Calculated properties

compound, symmetry, method, result
BaSrSnO4, Cmcm, r²SCAN, shortest Sn–O distance 2.05 Å; shortest Sr–O distance 2.52 Å; shortest Ba–O distance 2.53 Å
VCr, Imma, r²SCAN, nearest-neighbour spacing d(Cr–Cr) 2.51 Å; shortest V–Cr distance 2.52 Å
L12 La3In, -, r²SCAN, shortest La–In distance 3.59 Å; nearest-neighbour spacing d(La–La) 3.59 Å
La6Ni3Cu intermetallic, P2_1/m, r²SCAN, nearest-neighbour spacing d(Ni–Ni) 2.46 Å; shortest La–Ni distance 2.72 Å; shortest Ni–Cu distance 2.89 Å
Pd3GaSn intermetallic, P2_1/m, r²SCAN, shortest Pd–Ga distance 2.48 Å; shortest Pd–Sn distance 2.66 Å
barium calcium magnesium telluride BaCa2MgTe4, Cmcm, r²SCAN+rVV10, shortest Mg–Te distance 2.72 Å; shortest Ca–Te distance 3.12 Å; shortest Ba–Te distance 3.49 Å
Sr2NiRh intermetallic, R3m, r²SCAN+rVV10, shortest Ni–Rh distance 2.41 Å; shortest Sr–Ni distance 3.11 Å; shortest Sr–Rh distance 3.11 Å
Sr2Pt3CuGa4 intermetallic, P-4m2, r²SCAN, shortest Cu–Ga distance 2.51 Å; shortest Pt–Ga distance 2.51 Å; shortest Sr–Pt distance 3.33 Å
Al2SbAs, P-4m2, r²SCAN+rVV10, shortest Al–As distance 2.50 Å; shortest Al–Sb distance 2.63 Å
thallium titanium tin chloride TlTiSn2Cl8, P-1, r²SCAN+U+rVV10, shortest Ti–Cl distance 2.37 Å; shortest Sn–Cl distance 2.58 Å; shortest Tl–Cl distance 3.13 Å
6H-Ba3CdRu2O9, -, r²SCAN, shortest Ru–O distance 1.89 Å; shortest Cd–O distance 2.22 Å; shortest Ba–O distance 2.95 Å
Zr3Au2, P4/mmm, r²SCAN, shortest Zr–Au distance 2.98 Å; nearest-neighbour spacing d(Zr–Zr) 3.17 Å
barium tin arsenide Ba3SnAs4, Pnma, r²SCAN+rVV10, nearest-neighbour spacing d(As–As) 2.48 Å; shortest Sn–As distance 2.56 Å; shortest Ba–As distance 3.17 Å
MgAu4Zn2Ga intermetallic, R-3m, r²SCAN, shortest Au–Ga distance 2.70 Å; shortest Au–Zn distance 2.71 Å; shortest Mg–Au distance 2.79 Å
Pd6Zn intermetallic, R-3m, r²SCAN, shortest Pd–Zn distance 2.63 Å; nearest-neighbour spacing d(Pd–Pd) 2.65 Å
Sc3Zr2Cu3 intermetallic, Immm, r²SCAN, shortest Sc–Cu distance 2.72 Å; shortest Zr–Cu distance 2.80 Å
MnAuZn2 intermetallic, I4/mmm, r²SCAN, shortest Au–Zn distance 2.70 Å; shortest Mn–Zn distance 2.70 Å
Ni5PdZn6 intermetallic, Cmmm, r²SCAN, shortest Ni–Zn distance 2.47 Å; shortest Pd–Zn distance 2.55 Å
Ta3Al intermetallic, Cmcm, r²SCAN, shortest Ta–Al distance 2.77 Å; nearest-neighbour spacing d(Ta–Ta) 2.82 Å
antiperovskite La3SnN, -, r²SCAN+rVV10, shortest La–N distance 2.54 Å; shortest La–Sn distance 3.60 Å
Sc4AlC2Sb, P-6m2, r²SCAN, shortest Sc–C distance 2.26 Å; shortest Sc–Sb distance 3.11 Å; shortest Sc–Al distance 3.12 Å
C15H12Au2Cl6N4, P-1, r²SCAN+rVV10, shortest C–H distance 1.08 Å; shortest C–N distance 1.33 Å; nearest-neighbour spacing d(N–N) 1.36 Å; nearest-neighbour spacing d(C–C) 1.38 Å; shortest Au–N distance 2.04 Å; shortest Au–Cl distance 2.27 Å
MnFeRhGa, P-4m2, r²SCAN, shortest Fe–Ga distance 2.58 Å; shortest Mn–Fe distance 2.58 Å; shortest Mn–Rh distance 2.58 Å; shortest Rh–Ga distance 2.58 Å
NaSrBiO3, P21/m, r²SCAN, shortest Bi–O distance 2.12 Å; shortest Na–O distance 2.42 Å; shortest Sr–O distance 2.50 Å